DFT results

* La2Ca2O5 in C2/m: r2SCAN volume 15.8 Å^3/atom